First-principles data

1. Ba4SrAu2S7O (space group Cm): LDA (remark: doubtful: it includes the strain energy of another functional's geometry) energy of mixing from Ba4SrAu2O8 and Ba4SrAu2S8 in the I4/mmm structure 35.80 meV/atom